Simulation summary

compound & system & theory & remark & ΔBE(O 1s) relative to the O mean in the defect-free film [eV] \\
\hline
a-InGaZnO$_4$ obtained at a quenching rate of 3 K ps⁻¹ & O atom (of a hydroxyl; neighbours Ga at 1.88 Å (which has 4 O), Zn at 2.09 Å (4 O), Zn at 2.39 Å (4 O); H at 0.974 Å; 0.97 Å from the defect) at interstitial H (charge +1; as a hydroxyl; nearest metals Zn at 2.6 Å, Ga at 2.6 Å, Zn at 2.7 Å, In at 2.8 Å and In at 3.2 Å) & r2SCAN ΔSCF & a learned potential made the glass; includes a lasting rearrangement of the glass; without the cell's charged background, about 0.2 eV higher per unit of positive charge & 1.59 \\